ωB97M-V//ωB97X-D3(BJ) gives the gas-phase dissociation Pd(allyl)(NH2)⁺ → Pd(allyl)⁺ + NH2 (remark: not checked against measurements) a ΔE of dissociation at 0 K of 1.72 eV. ωB97M-V/SMD//B3LYP-D4 with no outer waters predicts that [TiO(C2H3O2)2(H2O)2] in aqueous solution (distorted pentagonal bipyramidal, singlet, ligand bound by 4 carboxyl O; ligand, in any protonation state: acetate) has a minimum Wiberg bond order between Ti and a carboxyl O of the ligand of 0.36, a max WBI(Ti–O_carboxyl) of 0.37, a WBI(Ti–O_oxo) of 1.98, a minimum Ti–water Wiberg bond order of 0.16 and a maximum Ti–OH₂ Wiberg bond index of 0.31. PBEsol predicts that Cu solute at the (11-23)[1-100] symmetrical tilt grain boundary in hcp Ru (area per solute atom of 0.83 nm²) (remark: only its sign in r2SCAN was checked against measurements) has a change in Griffith work of interfacial separation per solute atom (Rice-Wang, negative if embrittling), solute at the energetically preferred site on either fracture surface of -0.92 eV. r2SCAN+rVV10 gives polar orthorhombic (Pca21) ZrO2 with Y on 6.25% of the cation sites and Nb on 6.25% of the cation sites (zero stress, one Zr28Y2Nb2O64 SQS supercell, coherent switching, oxygen moving across the cation planes, Pbcm pathway) an average anion displacement during polarization switching, measured against the cations of 0.703 Å and an effective anion charge averaged over the switching path of -2.02 e. RPBE//PBE0-D3(BJ) predicts that the gas-phase reaction Al(iPr-amd)(C2H5)2 → Al(iPr-amd) + CH3CH2CH2CH3 (iPr-amd: N,N'-diisopropylacetamidinate) (remark: not checked against measurements) has a reaction enthalpy at 298 K of 113.4 kJ mol⁻¹. HISS gives self-trapped holes (peroxide, charge state +2) in amorphous In-Zn-O (In:Zn = 2:1) (on atoms near (within a few Å of) an O site of the highest valence state, which started with Zn bonds of 1.89, 1.90, 1.94 and 2.02 Å) (remark: a learned potential made the glass; not checked against measurements, and a related check on crystals missed; a single hole may be bound too weakly; one site in one model; includes a lasting rearrangement of the glass; a lower form of another sort isn't counted) an effective electron–electron correlation energy U of -1.16 eV. transition-state theory on HSE06-D3(BJ)//r2SCAN+rVV10 predicts that the reaction [C5H7O2]* + Hf(NMe2)4 → NMe2* + [C5H7O2]Hf(NMe2)3* (Hf(NMe2)4 = tetrakis(dimethylamido)hafnium) at a full inhibitor layer of acetylacetone (enol) (bound by Hacac + OH* → C5H7O2* + H2O; 3.6 per nm²), less one molecule per cell, on amorphous Al2O3 with 7.2 OH per nm² (1.11 nm² cell, gas at 10 Pa) (remark: not checked against measurements; an unconfirmed saddle; one patch of a glass that a learned potential made; the product can fall back, so it assumes a further step that takes 1 s; the slab has a lower form; with estimated vibrations) has a log10(net TOF / s⁻¹) at 150 °C, without competing reactions of -30.6, a log10(net TOF / s⁻¹) at 250 °C, without competing reactions of -27.0 and a log10(net TOF / s⁻¹) at 350 °C, without competing reactions of -25.9. RPBE//r2SCAN+rVV10 gives the reaction OH(surface) + HF(g) → F(surface) + H2O(g) on Si0.5Ge0.5(100), with OH on each dimer's Si and H on its Ge, on alternate sides of the row, after replacing 0.8 OH per nm² by F (1.23 nm² cell) (remark: r2SCAN+rVV10 missed its lab check on metals; one random arrangement of the alloy) a mean energy of reaction for building up this coverage from zero of -0.44 eV. r2SCAN+rVV10 gives a 5-layer stack of GaSe in AbbA BccB CaaC AbbA BccB stacking (anion positions in capital letters, lowest atomic plane first) (remark: not checked against measurements) an average electrostatic potential at the atoms of layer 5 relative to those of layer 4 (layers numbered from the bottom) of -25.7 mV and an interlayer charge transfer (electrons moving from layer 4 up to layer 5) of 0.73 ×10¹² cm⁻². PBEsol gives a single Rh adatom on bare C54-TiSi2(001) (reacted surface configurations included) (remark: the same calculation in r2SCAN+rVV10 missed its lab check; may include a change of the surface itself; it reacts with the surface, and a lower structure may well be missing; the thin slab distorts; the surface is metastable, as it has a lower form) a binding energy relative to the free atom (positive = bound) of 7.73 eV. r2SCAN molecular dynamics predicts that one impact of a neutral 50 eV Ar atom on bare Si(100), with buckled dimers (p(2×2)) (incident at 30° from the normal, on a line that passes 0.40 Å from Si 0.7 Å below the top and 1.33 Å from Si 1.4 Å below the top, slab at 0 K, depths below the host's highest atom, negative above it) (remark: one trajectory, not a mean) has a projectile's kinetic energy 23.2 fs into the simulation of 22.46 eV, a projectile's kinetic energy 30 fs into the simulation of 8.78 eV, a projectile's kinetic energy 73.4 fs into the simulation of 6.23 eV, a projectile's kinetic energy 121.5 fs into the simulation of 6.54 eV, a projectile's kinetic energy 156 fs into the simulation of 6.64 eV and a projectile's kinetic energy 201.6 fs into the simulation of 6.81 eV. LDA gives monoclinic (P21/c) Hf0.5Zr0.5O2 with La on 12.5% of the cation sites and W on 6.25% of the cation sites (stress-free, one quasi-random Hf13Zr13La4W2O64 cell) (remark: not checked against measurements; the monoclinic phase is strongly distorted) a minimum pseudocubic lattice parameter of 5.121 Å, an intermediate pseudo-cubic cell parameter of 5.163 Å and a longest pseudocubic lattice constant of 5.379 Å.